r2SCAN predicts that a carbon interstitial (C$_{i}$) in wurtzite AlN (remark: the spin is unsure; a lower state may be missing) has a C site-projected magnetic moment inside the PAW augmentation sphere, defect charge +1 of 0.17 μ_B, a C site-projected magnetic moment inside the PAW augmentation sphere, defect charge 0 of 0.49 μ_B and a C site-projected magnetic moment inside the PAW augmentation sphere, defect charge -1 of 0.23 μ_B.
r2SCAN predicts that H at an interstitial site in amorphous In-Ga-Zn oxide (In:Ga:Zn = 10:1:1 at. ratio) (defect charge +1, hydroxyl bridging Zn and In via its O, with bonds of 1.93 and 2.08 Å respectively, H to next O 1.51 Å) (remark: a learned potential made the glass; this method's wavenumbers just missed their lab check) has an O-H stretching vibration wavenumber without anharmonic correction of 3004 1/cm, an O-H bond length of 0.997 Å and a Bader atomic charge of H of 0.64 e.
ωB97M-V//ωB97X-D3(BJ) predicts that the gas-phase dissociative ionization e⁻ + RuMeF2 → RuF2 + CH3⁺ + 2 e⁻ (remark: not checked against measurements) has a 0 K thermochemical threshold energy of 11.71 eV.
DD-r²SCAN predicts that barium on the hafnium site (Ba$_{Hf}$) in monoclinic HfO$_2$ (total magnetic moment 1 μB for q = -1 and 0 μB for q = -2) (remark: one charge is never the lowest (negative U); such values missed their lab check) has a Franck–Condon relaxation energy in charge state -1 after a vertical transition from charge state -2 of 1.31 eV, a Huang–Rhys factor for lattice relaxation after the charge-state change -2 → -1, evaluated in charge state -1 of 53, an effective harmonic phonon energy of the q = -1 potential energy curve in the -1/-2 configuration coordinate diagram of 21 meV, a Franck–Condon relaxation energy in charge state -2 after a vertical transition from charge state -1 of 1.69 eV, a Huang–Rhys factor for lattice relaxation after the charge-state change -1 → -2, evaluated in charge state -2 of 68 and an effective harmonic phonon energy of the q = -2 potential energy curve in the -1/-2 configuration coordinate diagram of 22 meV.
rev-vdW-DF2//r²SCAN+rVV10 predicts that octylphosphonic acid adsorbed on TiN (100), bare (surface cell area 1.78 nm²) (remark: not checked against measurements; crowded by its periodic images; the adsorbed molecule has all but reacted) has an E$_{ads}$ of the molecule (negative = bound) of -1.81 eV.
DD-PBE0 on r²SCAN+rVV10 geometries predicts that anatase TiO2 with 4 interstitial H and 1 Ti vacancy in 8 formula units (energetically preferred among sampled configurations, mechanically free, P1 structure) (remark: not checked against measurements) has a calculated band gap E$_g$ of 3.73 eV.
RPBE predicts that PbAuY [F$\bar{4}$3m, No. 216] has a lattice parameter a of 6.917 Å. When it is measured, a = 6.729 Å (MgAgAs type, X-ray powder diffraction).
optB88-vdW//r²SCAN+rVV10 predicts that the reaction O-H* + HfCpCl3 → O-Hf(C5H5)Cl2* + HCl (HfCpCl3 = trichloro(cyclopentadienyl)hafnium) on OH- and NH-terminated β-Si$_3$N$_4$(0001) (6.0 OH/nm², 6.0 NH/nm²) (surface cell area 1.50 nm²) (remark: r2SCAN+rVV10 missed its lab check on barriers; includes a surface proton's move; the slab has a lower form) has an activation barrier relative to the adsorbed state of 1.06 eV.
r²SCAN+rVV10 predicts that the reaction HfCp(NMe2)3 → C11H22HfN3* + H* (by C-H scission; HfCp(NMe2)3 = (cyclopentadienyl)tris(dimethylamido)hafnium) at a full inhibitor layer of HCOOH (bound by HCOOH → CHO2* + ½ H2; 7.6 per nm²), less one molecule per cell, on clean Ru(0001) (surface cell area 1.57 nm²) (remark: not checked against measurements; a product has no bond to the surface, and might desorb; the inhibitors move aside, over an unknown barrier) has an energy change of reaction from isolated reactants to adsorbed products of -0.22 eV.
r2SCAN gives a Ga atom (bonded to 4 O; 3.03 Å from the defect) at an O vacancy holding two H (charge +2; as one H on metal and a hydroxyl; the missing O was bonded to 3 Ga; nearest metals Ga at 1.8 Å, Ga at 1.9 Å, Ga at 2.4 Å, Ga at 3.1 Å and Ga at 3.5 Å) in non-crystalline Ga$_2$O$_3$ (remark: such values missed their lab check; a learned potential made the glass; the sign means little, as η is near 1) a ⁷¹Ga QCC (C_Q) of 17.6 MHz and an electric field gradient asymmetry parameter of 0.92.
B2GP-PLYP-D3(BJ)//ωB97X-D3(BJ) gives the gas-phase dissociation ZrF2Cl2 → ZrF2Cl + Cl (remark: not checked against measurements) a bond dissociation energy (BDE) at 0 K of 5.03 eV.
HSE06 on r²SCAN geometries gives SnO$_2$:Ce (P42/mnm, 6.25% of the Sn sublattice, [Ce] = 1.7×10²¹ cm⁻³) (neutral dopants on a regular lattice, r2SCAN cell of the dopant-free crystal, SOC off) (remark: not checked against measurements) a number of free carriers each dopant contributes to the host bands of 0.00, a calculated undoped host band gap of 2.827 eV and a calculated E$_{LUMO}$ − E$_{HOMO}$ of the doped cell over the sampled k-points of 3.204 eV.
r²SCAN ΔSCF on r²SCAN+rVV10 geometries gives a C atom (in a molecule with no bond to the surface; bonded to 2 H and 2 C; one of 2 alike) of intact adsorbed BuOH on (101)-oriented α-cristobalite SiO$_2$ with a single-silanol surface concentration of 4.9 × 10¹⁴ cm⁻² (0.61 nm⁻² coverage) (remark: its lab check passed, but had no case like this) a C 1s BE (vs. E$_{vac}$ of the adsorbate-free surface, one-point calibration to experiment) of 290.26 eV.
rev-vdW-DF2 predicts that SiH$_4$* on ScSi(010) (Sc/Si termination, cell with c < a < b) (remark: this method missed its lab check on binding energies) has a Gibbs adsorption energy within the harmonic approximation at 200 °C and 10 Pa of -0.01 eV, a Gibbs adsorption energy within the harmonic approximation at 300 °C and 10 Pa of 0.22 eV and a Gibbs adsorption energy within the harmonic approximation at 400 °C and 10 Pa of 0.44 eV.
scalar-relativistic r²SCAN predicts that an isolated pair of neutral Mg and Tl atoms (lowest electronic state found, the interaction energy over the bare nuclei's repulsion) (remark: not checked against measurements; lacks spin-orbit coupling, which matters here) has a screening function at r = 1.5 Å of 0.00182, a screening function at r = 1.6 Å of 0.00135, a screening function at r = 1.8 Å of 0.000747, a screening function at r = 2 Å of 0.000382, a screening function at r = 2.2 Å of 0.000154 and a screening function at r = 2.4 Å of 1.91e-05.
binary-encounter-Bethe (BEB) theory on Hartree-Fock orbitals with an ωB97M-V threshold predicts that gaseous OsBr4 (name: osmium tetrabromide) (remark: not checked against measurements; Hartree-Fock's electronic state may differ from DFT's; a ground state's spin is unsure) has a total electron impact ionisation cross-section at 70 eV of 19.9 Å², a total electron impact ionisation cross-section at 100 eV of 18.9 Å², a total electron impact ionisation cross-section at 200 eV of 14.5 Å², a total electron impact ionisation cross-section at 500 eV of 8.27 Å² and a total electron impact ionisation cross-section at 1000 eV of 4.95 Å².
r²SCAN-D4//ωB97X-D3(BJ) gives the gas-phase dissociative ionization e⁻ + Ni(CO)3(NCMe) → Ni(CO)3⁺ + MeCN + 2 e⁻ (NCMe: acetonitrile) (remark: not checked against measurements; the double hybrid and the other functionals disagree) a 0 K thermochemical threshold energy of 9.47 eV.
PBEsol on rescaled r²SCAN geometries predicts that an unsupported (110) film with a thickness of 2.28 nm, made of Cu [Fm$\bar{3}$m, No. 225] (18 ML thick) (remark: this method missed its lab check on elements' work functions) has a workfunction ϕ of 4.52 eV.
rev-vdW-DF2 gives the reaction CH3CO* → CH3* + CO* on Mo(111) a r‡(C–C), breaking bond of 2.00 Å, a ν‡ (magnitude of the imaginary frequency, fixed slab) of 360 1/cm, a net QTAIM charge on the adsorbate in the transition state of -1.01 e and a ZPE correction to E$_a$,fwd of -0.09 eV.
B3LYP-D4/C-PCM with 12 explicit outer waters predicts that [TiF(OH)(H$_2$O)$_4$]2+ (solvent: water) (singlet state, octahedral geometry) (remark: a structure keeps a stray imaginary mode) has a d$_{avg}$(Ti–F) of 1.814 Å, a mean Ti–O(hydroxo) distance of 1.746 Å, an average titanium–water bond length of 2.084 Å, a count of donated hydrogen bonds to outer-sphere water of 9 and a number of HOH···solute hydrogen bonds from the outer waters of 1.
r2SCAN predicts that Pca2₁ HfO$_2$ with 6.25% Si on the cation sites (ε = -1% (biaxial), (111) film, Hf$_{30}$Si$_2$O$_{64}$ SQS supercell, uniform P reversal along the tetragonal-mediated path) (remark: the same calculation in r2SCAN+rVV10 missed its lab check; the tetragonal structure is distorted; real films switch at far lower fields) has an intrinsic switching field from the maximum slope of the energy path, forward of 10.0 MV/cm and a theoretical intrinsic coercivity from the steepest slope of the polarization-reversal path, backward of 9.8 MV/cm.
B2GP-PLYP-D3(BJ)//ωB97X-D3(BJ) predicts that the gas-phase dissociative electron attachment e⁻ + TaMeCl3 → TaMeCl2⁻ + Cl (remark: not checked against measurements; a ground state's spin is unsure) has a 0 K thermochemical threshold energy of 3.57 eV.
r²SCAN+rVV10 gives a freestanding (100) film of orthorhombic TiO$_2$ (brookite, space group Pbca) with a thickness of 6 cation layers (HF adsorbed on both surfaces at 1 per 28 Å² each, indexed to lattice parameters 9.2, 5.4 and 5.1 Å) (remark: not checked against measurements) a surface energy γ (mean of both faces, relative to the crystal and free HF at 0 K) of 0.35 J/m^2 and a [E(slab + n HF) − E(bare slab) − n E(HF)]/n of -1.783 eV.
ωB97M-V//r²SCAN+rVV10 gives BCl$_3$ adsorbate on a hydroxylated Y$_2$O$_3$(111) surface (bixbyite structure) with a bridging OH coverage of 3.1 per nm² (molecularly adsorbed at 0.52 per nm²) (remark: not checked against measurements) a ΔE$_{ads}$ (negative means binding) of -3.60 eV.
B2GP-PLYP-D3(BJ)//ωB97X-D3(BJ) predicts that the reaction SiF$_2$(NCO)(g) → SiF(NCO)(g) + F(g) (remark: not checked against measurements) has a bond dissociation energy (BDE) at 0 K of 4.67 eV.
r²SCAN (VASP) gives interstitial He at the I3 (T2) stacking fault on (0001) in Si [P6$_3$/mmc, No. 194] (charge state 0) a Bader charge of He at the lowest-energy site in or adjacent to the fault of -0.1 e, a distance from He to its nearest Si neighbor at the most energetically favorable site within or next to the fault of 2.547 Å, a Bader charge on He in the bulk-like region far from the fault of -0.1 e, a distance from He to its nearest Si neighbor in the bulk-like region far from the fault of 2.546 Å and a ΔV$_{rel}$ at a site remote from the fault plane of 3.2 Å3.
RPBE on rescaled r²SCAN geometries predicts that a free-standing 0.43 nm diameter [010] nanowire of NiSi [Pnma] (4 atoms per repeat, as Ni2Si2, 300 K, current along the wire) (remark: not checked against measurements) has a ballistic-limit conductance (chemical potential shift Δμ = -0.2 eV) of 1.93 G₀, a ballistic-limit conductance (chemical potential shift Δμ = -0.1 eV) of 0.743 G₀, a ballistic-limit conductance (chemical potential shift Δμ = +0.1 eV) of 0.792 G₀ and a ballistic-limit conductance (chemical potential shift Δμ = +0.2 eV) of 2.19 G₀.
r²SCAN-D4//ωB97X-D3(BJ) gives gas-phase AlH(NH$_2$)⁺ production via e⁻ + AlH(NH$_2$)$_2$ → AlH(NH$_2$)⁺ + NH$_2$ + 2e⁻ (remark: not checked against measurements) a 0 K thermochemical threshold energy of 11.35 eV.
r²SCAN+rVV10 predicts that the reaction Co* + CO(g) → Co(CO)* at the added Co atom (originally bonded to 4 Cl) on CoCl$_2$(10$\bar{1}$4) with a single CoCl$_2$ unit added (1.49 nm² supercell) (remark: not checked against measurements) has a ΔE$_{rxn}$ for the ligand-uptake step of -1.33 eV.
PBEsol on rescaled r²SCAN geometries gives fluorine diffusing interstitially in AlTi [P4/mmm, No. 123] (remark: not checked against measurements; run without spin, though r2SCAN would give the crystal moments) a migration energy for three-dimensional diffusion excluding zero-point energy of 0.65 eV and an E$_m$ for 3D diffusion (incl. r2SCAN ZPE) of 0.64 eV.
r²SCAN on r²SCAN+rVV10 geometries gives the reaction As-Se + H2O → As-OH + H-Se of one molecule with one As-Se bond in amorphous As2Se3 (at one 2.43 Å bond picked as typical, with the attacked As bonded to 3 Se, and the leaving Se to 2 As at an angle of 98° to the bond) (remark: not checked against measurements; a learned potential made the glass) an initial-state energy (molecule next to the bond) referenced to the free gas and the bare glass of -0.10 eV.
HISS predicts that a Si dangling bond (backed by three Si) near the interface of SiO2 on Si(001) (0.7 Å into the Si from interface 2, total charge +1, reaction: Si-H + H in a bond of the channel → bare Si + H2) (remark: one path at one site in one model; an end point may not be fully relaxed; the reactants have a lower arrangement; the same calculation in HSE06 missed its lab check) has an activation barrier in the forward direction of 0.81 eV and an E$_{FS}$ − E$_{IS}$ of 0.47 eV.